Calculated properties

GaBPAs (P3m1), ε_biax = -1.6% in the (0001) plane / DFT (LDA) / density of states within about 0.2 eV of the Fermi energy 0.162 states/eV per atom / ⟨vF⟩ 4.144 10⁵ m/s / E_strain 6.176 meV per atom / direction-averaged in-plane stress σip (positive for tension) -3.512 GPa
ScTaB4 (Pmmm) / MS2 / density of states within about 0.2 eV of the Fermi energy 0.112 states/eV per atom
HgMnSi (F-43m), at the lattice parameters of AuMnSi / DFT-PBEsol / density of states within about 0.2 eV of the Fermi energy 0.519 states/eV per atom / ⟨vF⟩ 5.210 10⁵ m/s / spin polarisation of the electronic states near the Fermi level -44.15 % / largest local spin magnetic moment μ_spin 3.749 μ_B
Ge2SbGaTe5 (P3m1) / LDA+SOC / density of states within about 0.2 eV of the Fermi energy 0.324 states/eV per atom
Pd5CoGeSi2 (Amm2) / DFT-PBE / density of states within about 0.2 eV of the Fermi energy 0.460 states/eV per atom
CoSe (cobalt(II) selenide) (Fm-3m), pressure: 3 GPa / DFT-r2SCAN / density of states within about 0.2 eV of the Fermi energy 0.991 states/eV per atom / ⟨vF⟩ 4.985 10⁵ m/s
WC-type NbN (P-6m2) / WC / density of states within about 0.2 eV of the Fermi energy 0.119 states/eV per atom
K4PCl (R-3m) / DFT (LDA) (remark: doubtful: it relaxed to a cell whose proportions differ from the given one's by over 8%) / density of states within about 0.2 eV of the Fermi energy 0.078 states/eV per atom / Voigt–Reuss–Hill shear modulus 7.26 GPa / VRH-averaged elastic modulus E 18.88 GPa / elastic modulus C11 34.21 GPa / elastic modulus C12 14.31 GPa / elastic modulus C13 12.19 GPa
NbTa (P4/mmm), on the lattice of ZrTa / DFT (LDA) / density of states within about 0.2 eV of the Fermi energy 1.286 states/eV per atom / ⟨vF⟩ 5.091 10⁵ m/s
Sr2TiNbO6 (Fm-3m), uniaxially strained by +1.5% along [110], zero transverse strain / DFT-PBEsol / density of states within about 0.2 eV of the Fermi energy 0.208 states/eV per atom / E_strain 2.583 meV per atom / axial stress under uniaxial loading (tensile positive) 4.550 GPa
fcc ruthenium / DFT-r2SCAN / density of states within about 0.2 eV of the Fermi energy 1.045 states/eV per atom / ⟨vF⟩ 7.052 10⁵ m/s / Voigt–Reuss–Hill shear modulus 192.6 GPa / VRH-averaged elastic modulus E 484.2 GPa / elastic modulus C11 500.8 GPa / elastic modulus C12 248.3 GPa; vs experiment: Ru (P63/mmc): shear modulus = 172.6 GPa, Young's modulus = 414 GPa (static)
TiYAl2O6 (P-3m1) / DFT-PBE (remark: doubtful: the average over energy may be far from the value at the Fermi level itself, and can even change the other way) / density of states within about 0.2 eV of the Fermi energy 0.268 states/eV per atom
delta2-molybdenum mononitride / DFT-PBE / density of states within about 0.2 eV of the Fermi energy 0.490 states/eV per atom / ⟨vF⟩ 6.791 10⁵ m/s
ordered ZrGe0.5Si1.5 (C2), at the lattice parameters of Ti2GeSi3 / DFT-PBEsol / density of states within about 0.2 eV of the Fermi energy 0.305 states/eV per atom
MnNi3Al2 (P4/mmm), -0.75% axial strain in the [100] direction / DFT-PBEsol / density of states within about 0.2 eV of the Fermi energy 0.541 states/eV per atom / spin polarisation of the electronic states near the Fermi level -20.67 % / largest local spin magnetic moment μ_spin 3.416 μ_B / E_strain 0.134 meV per atom / axial stress under uniaxial loading (tensile positive) -0.570 GPa
HfWSi2 (Pmmm), pressure: 3 GPa / r²SCAN+rVV10 / density of states within about 0.2 eV of the Fermi energy 0.490 states/eV per atom / ⟨vF⟩ 5.729 10⁵ m/s
SrGa2In2 (Imm2) / DFT-PBE / density of states within about 0.2 eV of the Fermi energy 0.308 states/eV per atom
ordered AlAs0.25Sb0.75 (Cmmm) / DFT-PBEsol / density of states within about 0.2 eV of the Fermi energy 0.454 states/eV per atom
TaW3Ag (Cm), -1% axial strain in the [001] direction / DFT-PBEsol (remark: doubtful: the average over energy may be far from the value at the Fermi level itself, and can even change the other way) / density of states within about 0.2 eV of the Fermi energy 0.634 states/eV per atom
MoNiSi (F-43m) / DFT-PBEsol / density of states within about 0.2 eV of the Fermi energy 1.074 states/eV per atom / ⟨vF⟩ 2.079 10⁵ m/s / spin polarisation of the electronic states near the Fermi level 19.01 % / largest local spin magnetic moment μ_spin 0.903 μ_B
YZnIn (Imma) / revPBE / density of states within about 0.2 eV of the Fermi energy 0.824 states/eV per atom
Nb2AsP (Imm2), +3% uniaxial strain along [010] / DFT-PBE / density of states within about 0.2 eV of the Fermi energy 0.171 states/eV per atom
AgCu2AuSn2 (I4mm) / DFT-PBE / density of states within about 0.2 eV of the Fermi energy 0.332 states/eV per atom
Pd2Ni2GeSi3 (Pm) / DFT-r2SCAN / density of states within about 0.2 eV of the Fermi energy 0.267 states/eV per atom
NbZrN2 (P3m1), sheared by +0.75% between the [0001] and [1-100] axes / DFT-PBE / density of states within about 0.2 eV of the Fermi energy 0.708 states/eV per atom / ⟨vF⟩ 2.887 10⁵ m/s
NiAl7 (P-6m2) / DFT-PBE / density of states within about 0.2 eV of the Fermi energy 0.394 states/eV per atom
MgAl (P2/m), -0.5% axial strain in the [001] direction / DFT-PBEsol (remark: doubtful) / density of states within about 0.2 eV of the Fermi energy 0.449 states/eV per atom
MgPt3N3F3 (Pm), -3% biaxial strain in (001), no Poisson relaxation / DFT-PBE / density of states within about 0.2 eV of the Fermi energy 0.318 states/eV per atom / E_strain 31.12 meV per atom / direction-averaged in-plane stress σip (positive for tension) -12.08 GPa
GaAs (gallium arsenide) (P6_3/mmc) / BLYP / density of states within about 0.2 eV of the Fermi energy 0.564 states/eV per atom / ⟨vF⟩ 6.970 10⁵ m/s / total energy per atom referenced to the zinc-blende (B3) structure 466.0 meV per atom
Cu4GeSiSb4 (Amm2) / DFT-PBE / density of states within about 0.2 eV of the Fermi energy 0.473 states/eV per atom
C49 titanium disilicide (Cmcm), +0.75% axial strain in the [010] direction / DFT (LDA) / density of states within about 0.2 eV of the Fermi energy 0.260 states/eV per atom
Pt (Fm-3m) / WC+SOC / density of states within about 0.2 eV of the Fermi energy 1.665 states/eV per atom / ⟨vF⟩ 3.829 10⁵ m/s